Calculated properties

MACE-MPA-0 (machine-learned potential) gives rhombohedral NbTaLiCsO6 (R3m) a lowest Γ-point phonon frequency excluding acoustic modes (imaginary reported as negative) of 114.0 cm^-1.
r2SCAN gives MnIn2O4 (Fd-3m) (+1.5% biaxial strain in the (001) plane) a lowest Γ-point phonon frequency excluding acoustic modes (imaginary reported as negative) of 80.76 cm^-1.
PET-OMat-S (machine-learned potential) gives PtNiSi (F-43m) (at 10 GPa) a lowest Γ-point phonon frequency excluding acoustic modes (imaginary reported as negative) of 206.8 cm^-1.
PET-OMat-S (machine-learned potential) gives trigonal Hf5TaC4Si2 (P-3m1) a lowest Γ-point phonon frequency excluding acoustic modes (imaginary reported as negative) of 46.82 cm^-1.
PET-OMAD-S (machine-learned potential) predicts that YSc2BN4 (I-4m2) has a lowest Γ-point phonon frequency excluding acoustic modes (imaginary reported as negative) of -547.9 cm^-1.
SevenNet-l3i5 (machine-learned potential) gives trigonal PdMn2 (P-3m1) a lowest Γ-point phonon frequency excluding acoustic modes (imaginary reported as negative) of -36.58 cm^-1.
MACE-MPA-0 (machine-learned potential) gives orthorhombic AlRu5Ta2Ti2 (Amm2) a lowest Γ-point phonon frequency excluding acoustic modes (imaginary reported as negative) of 77.97 cm^-1.
GFN1-xTB (tight binding) predicts that ZrSi5N8 (R-3m) has a lowest Γ-point phonon frequency excluding acoustic modes (imaginary reported as negative) of 154.4 cm^-1.
PBE gives hexagonal Sn3Hf3N8 (P-6) (on the lattice of Ge3Sn3N8) a lowest Γ-point phonon frequency excluding acoustic modes (imaginary reported as negative) of -223.8 cm^-1.
rev-vdW-DF2 gives monoclinic SnSiS2Se2 (P2/m) (on the lattice of SnGeS2Se2) a lowest Γ-point phonon frequency excluding acoustic modes (imaginary reported as negative) of 89.45 cm^-1.
PBE gives trigonal AlInCu2S4 (P-3m1) a lowest Γ-point phonon frequency excluding acoustic modes (imaginary reported as negative) of 19.56 cm^-1.
PBEsol predicts that alpha-PbF2 (Pnma) (+3.6% biaxial strain in the (001) plane) has a lowest Γ-point phonon frequency excluding acoustic modes (imaginary reported as negative) of 28.44 cm^-1, an average high-frequency dielectric constant of 3.617 and a long-wavelength index of refraction (isotropic average) of 1.902. Experimentally, unstrained PbF2 (Pnma) has a refractive index of 1.847 (at 589 nm, cation coordination 9, mean if anisotropic). Experimentally, unstrained PbF2 (phase not stated) has an electronic permittivity of 3.08.